Computed values

formula & symmetry & method & shear modulus [GPa] & Young's modulus [GPa] & Poisson ratio & density [g/cm³] & hydrostatic bulk modulus [GPa] & universal anisotropy index \\
\hline
LaMg$_2$Ru & Cmcm, #63 & r2SCAN meta-GGA & 22.1 & 57.5 & 0.30 & 5.14 & 48.7 & 1.1 \\
PrCr$_2$B$_6$ & Immm, #71 & r2SCAN meta-GGA & 186 & 426 & 0.15 & 5.94 & 199 & 0.17 \\
Hf$_2$PdZn & P4/mmm, #123 & r2SCAN meta-GGA & 39.4 & 108 & 0.37 & 12.3 & 142 & 0.90 \\
MoIr$_5$ & Cmmm, #65 & r2SCAN meta-GGA & 222 & 552 & 0.24 & 20.4 & 361 & 0.24 \\